DFT results

- ZrBe2 in P6/mmm, No. 191, La at infinite dilution: r²SCAN (remark: it replaces Zr) ΔH_sol at saturation 2.01 eV, change in volume on solute incorporation 10.2 Å³ per solute atom
- V6CoGa in Pm-3, No. 200, (100) surface, terminated by V2Ga over V: r²SCAN E_vac − EF 4.49 eV
- Ba3Al3As5 in R-3c, No. 167, Al antisite on the As site, 36f (0.06, 0.2, 0.31), growth conditions giving the lowest defect formation energy: r2SCAN+rVV10 with HSE06 band edges formation energy at the VBM for charge state -2 4.10 eV
- Ta2Te2Se in C2/m, No. 12: r2SCAN+rVV10 ΔEf -0.57 eV per atom
- CaAu2Ge2 in I4/mmm, No. 139, (101) surface, terminated by a half-occupied layer of Ca over Au: r²SCAN γ_surf 0.72 J/m2
- Zr6ZnSn in Pm-3, No. 200, (100) surface, terminated by a half-occupied layer of Zr over Zr2Sn: r²SCAN E_vac − EF 3.36 eV
- hafnium oxide in Pca21, No. 29, substitutional Mg impurity at the Hf site paired with a substitutional Ta impurity at the Hf site: HSE metastable charge-state transition level (0/-1) referenced to the VBM 0.96 eV, metastable charge-state transition level (0/-1) under the CBM 5.13 eV, metastable charge-state transition level (-2/-3) referenced to the VBM 5.60 eV, metastable charge-state transition level (-2/-3) under the CBM 0.48 eV, metastable charge-state transition level (-3/-4) referenced to the VBM 5.56 eV, metastable charge-state transition level (-3/-4) under the CBM 0.52 eV
- IrSbP in P21/c, O on P's site: r2SCAN with HSE06 band edges (remark: further charges may be stable) zero-phonon line for electron capture in charge state +1 0.73 eV, relaxation energy for electron capture in charge state +1 0.25 eV, avg. phonon energy (e⁻ capture at q = +1) 11 meV, Huang–Rhys factor S (lower bound, electron capture, q = +1) 22.5, classical ΔEb for nonradiative electron capture at charge +1 0.22 eV, luminescence band maximum for radiative capture of an electron by the defect with charge +1 0.48 eV